Compound	Symmetry	System	Method	Remark	Result
RbSbF₃Br	P-1, triclinic	point defect Ge(Sb), 1 in every 6 substituted	HISS	doubtful: the result may have an error that comes from the set-up or the analysis	largest atomic spin magnetic moment 0.178 μ_B
CsErS₂(11-20)	R-3m, rhombohedral	d_slab = 4.0 Å	TASK	-	largest atomic spin magnetic moment 2.882 μ_B
RuAgF₆	P-31c, trigonal	-	TM	-	largest atomic spin magnetic moment 2.011 μ_B
Li3IrO4	P-1	-	DFT (LDA)	-	largest atomic spin magnetic moment 0.912 μ_B
Fe₂Nb₂O₇(010)	C2/m, monoclinic	d_slab = 8.1 Å	DFT-PBEsol	-	largest atomic spin magnetic moment 3.388 μ_B
Mg₂Sc₂MnS₆(110)	C2/m, monoclinic	d_slab = 5.2 Å	DFT-HSE06	-	largest atomic spin magnetic moment 4.548 μ_B
IrIn₂BiO₈	Cmmm, orthorhombic	-	DFT-r2SCAN	not the ground state	largest atomic spin magnetic moment 0.944 μ_B
CrAsSe	P2₁3, cubic	neutral point defect Hᵢ, 24-atom host supercell	r²SCAN+rVV10	doubtful: the result may have an error that comes from the set-up or the analysis	largest atomic spin magnetic moment 3.053 μ_B
Fe₂Co₅Ni₂Pd₃	C2/m, monoclinic	-	DFT-HSE06	-	largest atomic spin magnetic moment 3.478 μ_B
LaCu2F6	C2/m	(110) surface, 7.4 Å film	DFT-PBEsol	-	largest atomic spin magnetic moment 0.465 μ_B
MgVO₃	Cmcm, orthorhombic	-	LAK	-	largest atomic spin magnetic moment 1.028 μ_B
KSr₂RuO₅	Immm, orthorhombic	-	HISS	not the ground state	largest atomic spin magnetic moment 1.934 μ_B
triuranium octaoxide (U₃O₈)	Cmmm, orthorhombic	-	DFT-PBEsol	-	largest atomic spin magnetic moment 0.598 μ_B
β-RbCrCl3	C2/m	-	HISS	not the ground state	largest atomic spin magnetic moment 3.630 μ_B
Ba₂FeBiO₆(110)	Fm-3m, cubic	d_slab = 11.7 Å	DFT-PBEsol	not the ground state	largest atomic spin magnetic moment 2.343 μ_B; mean density of states in a window of roughly ±0.2 eV centred on E_F 0.060 states/eV per atom; spin polarization ratio near the Fermi energy 69.91 %
Nb4Co5Sb5	I-4	Ti substituting for Nb, 1 in 8	MS0	-	largest atomic spin magnetic moment 0.782 μ_B
CaMg₅P₄	P-3m1, trigonal	neutral point defect V(P) (next to 3 Ca and 4 Mg), 40-atom host supercell	DFT-r2SCAN	-	largest atomic spin magnetic moment 0.056 μ_B
inverse spinel nickel cobaltite	Imma, orthorhombic	-	DFT-HSE06	-	largest atomic spin magnetic moment 2.534 μ_B
Sr₄RuGaO₈	Cmmm, orthorhombic	-	DFT-r2SCAN	not the ground state	largest atomic spin magnetic moment 1.994 μ_B
RbMnVBr₆(11-20)	P312, trigonal	d_slab = 6.7 Å	vdW-DF-cx	-	largest atomic spin magnetic moment 4.595 μ_B
Nb6Mn3O11	P-3m1	-	mBEEF	not the ground state	largest atomic spin magnetic moment 4.531 μ_B
rhombohedral BTO	R3m, rhombohedral	point defect Rb(Ba), 1 in every 9 substituted	DFT-r2SCAN	-	largest atomic spin magnetic moment 0.044 μ_B
cobalt antimonate (CoSb₂O₆)	P-31m, trigonal	(10-10)-oriented surface, d_slab = 9.0 Å	PBEsol+SOC	not the ground state	largest atomic spin magnetic moment 2.610 μ_B; largest absolute orbital contribution to an atom's magnetic moment 0.216 μ_B
MgV₂Cl₆	C2/m, monoclinic	sheet, 1 layer thick	HSE06+D3(BJ)	not the ground state	largest atomic spin magnetic moment 2.643 μ_B
KSmPdO3	C2/m	-	DFT-r2SCAN	-	largest atomic spin magnetic moment 4.878 μ_B
M-gadolinium niobate(110)	-	d_slab = 4.8 Å	HSEsol	-	largest atomic spin magnetic moment 6.901 μ_B
Sr₂NiO₃Cl(100)	P4/nmm, tetragonal	d_slab = 7.6 Å	DFT-HSE06	-	largest atomic spin magnetic moment 1.064 μ_B
Sn2Ge3SiN8	Imm2	neutral Sn vacancy, 28-atom cell	DFT-r2SCAN	doubtful	largest atomic spin magnetic moment 0.557 μ_B
BaMnP₂Se₈(10-10)	P-3, trigonal	d_slab = 15.8 Å	DFT-PBEsol	-	largest atomic spin magnetic moment 2.719 μ_B
CuV₂F₁₂	P-1, triclinic	sheet, 2-layer-thick film	rVV10	-	largest atomic spin magnetic moment 0.729 μ_B
BaSr₂FeO₅	-	(010) film, about 12 Å thick, orientation given in the ordered crystal's axes, with selenium in place of the outermost oxygen	DFT-PBEsol	-	largest atomic spin magnetic moment 3.243 μ_B
NiBi₂F₈	-	sheet	LDA+U	-	largest atomic spin magnetic moment 1.792 μ_B